Calculations on AgZn$_{2}$Zr (110) (space group Fm$\bar{3}$m, #225) (9.0 Å thick) with DFT (r2SCAN) yield a surface formation energy of 1.38 J/m^2.
With hybrid DFT (HSE06), we obtain for Ba$_{2}$CaO$_{6}$Ru (110) (space group Fm$\bar{3}$m, #225) (8.8 Å thick) (remark: not the ground state; doubtful: it includes the strain energy of another functional's geometry) a surface formation energy of 0.73 J/m^2.
Calculations on ZrCo4Pd (space group F-43m) with r2SCAN+rVV10 yield a mean density of states in a window of roughly ±0.4 eV centred on E$_{F}$ of 1.015 states/eV per atom, a spin polarization near the Fermi level of -63.34 % and a highest spin moment of any atom of 1.811 μ_B.
With OFR2, we obtain for the $\mathrm{W_{Nb}}$ defect in L10 IrNb (4.17% W-doped) a mean density of states in a window of roughly ±0.4 eV centred on E$_{F}$ of 0.803 states/eV per atom.